{"formula": "Rb3RhO4", "sg": "No. 139", "xc": "GGA-PBEsol", "electronic DOS in a window of about ±0.2 eV centered on the Fermi energy [states/eV per atom]": 0.546, "spin polarization near EF [%]": 99.04, "maximum site-projected spin moment [μB]": 0.719}